Simulation summary

Within r2SCAN meta-GGA, Mg3MnN3 in Cmcm is found to have an electron effective mass along a of 0.96 m_e, a c-axis electron effective mass of 2.0 m_e and a me*[010] of 4.6 m_e. Within r2SCAN meta-GGA, HfZrIr6 in P4/mmm is found to have a bulk modulus B0 of 296 GPa.